formula	symmetry	theory	result
orthorhombic CrAg2Se2F	Pmmn, No. 59	HSE06	calculated E_g^dir 0.49 eV
rhombohedral ZnAuPdLa	R3m, No. 160	r2SCAN	imaginary part of the interband dielectric function at 0.5 eV 50; imaginary part of the interband dielectric function at 0.75 eV 43; imaginary part of the interband dielectric function at 1 eV 35; imaginary part of the interband dielectric function at 1.25 eV 23; imaginary part of the interband dielectric function at 1.5 eV 18; imaginary part of the interband dielectric function at 2 eV 11
rhombohedral NpHgRb2Cl6	R3, No. 146	r2SCAN+U	d_NN(Np–Cl) 2.62 Å; d_NN(Rb–Cl) 3.29 Å; d_NN(Hg–Cl) 3.66 Å
Ba2SrFeO6	Fm-3m	r2SCAN+U	enthalpy of formation -2.28 eV per atom
alpha-magnesium pyrovanadate	P21/c, No. 14	r2SCAN	elastic constant C46 0.7 GPa
ScHfZr	I4mm	r2SCAN	mean Bader basin volume V_Bader of Sc 15.5 Å³; mean Bader basin volume V_Bader of Hf 28.8 Å³; mean Bader basin volume V_Bader of Zr 26.2 Å³
Fe2Pt3Au	P4/mmm	r2SCAN	bare Drude plasma energy 6.71 eV; minimum unscreened ħω_p over polarizations 5.80 eV; lowest bulk plasmon energy 22.33 eV; plasmonic quality factor −ε_1/ε_2 at 633 nm 0.25; percentage of solar radiation absorbed by an opaque slab 33 %; fraction of daylight transmitted by a 10-nm-thick film 18 %
monoclinic CoNa4PoO6	P2/c, No. 13	r2SCAN+U	d_NN(Po–O) 2.03 Å; d_NN(Co–O) 2.10 Å; d_NN(Na–O) 2.28 Å
orthorhombic MoZnBa2N4	Pmmn, No. 59	r2SCAN	volume 17.4 Å³/atom
orthorhombic AlMoTi3	Cmcm, No. 63	r2SCAN	bare Drude plasma energy 2.49 eV; minimum unscreened ħω_p over polarizations 2.26 eV; lowest bulk plasmon energy 17.70 eV; plasmonic quality factor −ε_1/ε_2 at 633 nm 0.07; percentage of solar radiation absorbed by an opaque slab 39 %; fraction of daylight transmitted by a 10-nm-thick film 18 %
rhombohedral ordered Rb0.5K0.5Ti2P3O12	R-3, No. 148	r2SCAN	splitting of the top two valence bands 0.03 eV
rhombohedral AlGeTe	R-3m, No. 166	r2SCAN+rVV10	in-plane (ab) electron effective mass 0.070 m₀; effective electron mass in the c direction 0.56 m₀
Y3Ni4B4N3	I4/mmm	r2SCAN	imaginary part of the interband dielectric function at 0.5 eV 33; imaginary part of the interband dielectric function at 0.75 eV 11; imaginary part of the interband dielectric function at 1 eV 11; imaginary part of the interband dielectric function at 1.25 eV 12; imaginary part of the interband dielectric function at 1.5 eV 11; imaginary part of the interband dielectric function at 2 eV 9.3
monoclinic Ba4SbAsCl2	P2/m, No. 10	r2SCAN + SOC	SOC-corrected r2SCAN band gap 0.98 eV
RhPt3Ge2	Pmc21	r2SCAN	bare Drude plasma energy 3.17 eV; minimum unscreened ħω_p over polarizations 2.50 eV; lowest bulk plasmon energy 21.39 eV; percentage of solar radiation absorbed by an opaque slab 45 %; fraction of daylight transmitted by a 10-nm-thick film 23 %; width of the hyperbolic frequency range 0.00 eV
orthorhombic InDy3S6	Pnnm, No. 58	r2SCAN	effective mass of holes in the b direction 1.1 m₀; m_h* along c 1.4 m₀; hole effective mass along a 1.6 m₀
monoclinic AlNa3Te3	P21/c, No. 14	r2SCAN+rVV10	electron effective mass 1.00 m₀
Sc3Mg3PtSi2	P-62m	r2SCAN	principal component of the electric field gradient at the scandium site 0.79 ×10²¹ V/m²; asymmetry parameter of the electric field gradient at Sc 0.61; unsigned quadrupole coupling constant (QCC) of Sc 4.20 MHz; position of the highest-frequency peak in the scandium NQR spectrum 0.865 MHz; principal component of the electric field gradient at the magnesium site 1.04 ×10²¹ V/m²; asymmetry parameter of the electric field gradient at Mg 0.45
monoclinic Pt2Y5Ge5	C2/m, No. 12	r2SCAN	density of states at the Fermi level 0.32 per eV per atom
tetragonal AgPt3Sr2Si4	P-4m2, No. 115	r2SCAN	volume 18.7 Å³/atom
orthorhombic InLiFr2As2	Ibam, No. 72	r2SCAN+rVV10	principal component of the electric field gradient at the francium site -4.65 ×10²¹ V/m²; asymmetry parameter of the electric field gradient at Fr 0.31; principal component of the electric field gradient at the lithium site 0.094 ×10²¹ V/m²; asymmetry parameter of the electric field gradient at Li 0.64; unsigned quadrupole coupling constant (QCC) of Li 0.091 MHz; position of the highest-frequency peak in the lithium NQR spectrum 0.049 MHz
triclinic C10H9Mo2N3O8	P-1, No. 2	r2SCAN + SOC	SOC-induced valence-band spin splitting 0.00 meV; coefficient α of the SOC-induced valence-band spin splitting 0.00 eV Å; magnitude of the conduction-band spin splitting 0.00 meV; coefficient α of the linear-in-k spin splitting in the conduction band 0.00 eV Å
orthorhombic Mo3V4Nb	Pmmm, No. 47	r2SCAN	absorption cross section per unit volume of a small sphere in water from 400 to 700 nm 10 μm²/μm³; absorption cross section per unit volume of a small sphere in water from 700 to 1350 nm 4.2 μm²/μm³
trigonal UCaRbI6	P-31c, No. 163	r2SCAN+U	U spin moment magnitude (with SOC) 2.76 μB; net spin moment μ_S from a spin-orbit calculation 2.90 μB per formula unit
trigonal Sn4AsTe7	P-3m1, No. 164	r2SCAN+rVV10	imaginary part of the interband dielectric function at 3 eV 22; imaginary part of the interband dielectric function at 5 eV 4.8
tetragonal SnNbRh2	I4/mmm, No. 139	r2SCAN	imaginary part of the interband dielectric function at 0.5 eV 40; imaginary part of the interband dielectric function at 0.75 eV 38; imaginary part of the interband dielectric function at 1 eV 27; imaginary part of the interband dielectric function at 1.25 eV 20; imaginary part of the interband dielectric function at 1.5 eV 20; imaginary part of the interband dielectric function at 2 eV 21
cubic TcInBa2O6	Fm-3m, No. 225	r2SCAN	mean local plus induced spin moment per Tc atom 1.99 μB
tetragonal InRuLa5	P4/mmm, No. 123	r2SCAN	unsigned quadrupole coupling constant (QCC) of In 43.8 MHz; position of the highest-frequency peak in the indium NQR spectrum 7.29 MHz
Ba5Hg2Sb4O2	C2/m	r2SCAN+rVV10	average Bader charge of Ba 1.36 e; average Bader charge of Hg -0.30 e; average Bader charge of Sb -0.83 e; average Bader charge of O -1.45 e
orthorhombic NpCuNaSe3	Cmcm, No. 63	r2SCAN	mean Bader basin volume V_Bader of Na 10.5 Å³; mean Bader basin volume V_Bader of Cu 14.3 Å³; mean Bader basin volume V_Bader of Np 19.9 Å³; mean Bader basin volume V_Bader of Se 33.7 Å³
trigonal CaAg2Cs3Cl9	P-3m1, No. 164	r2SCAN+rVV10	ρλ along the worst axis 218 ×10⁻¹⁶ Ω m²
tetragonal PtPdRhW	P4mm, No. 99	r2SCAN	optical reflectivity R at 450 nm 65 %; optical reflectivity R at 550 nm 65 %; optical reflectivity R at 633 nm 63 %; optical reflectivity R at 650 nm 65 %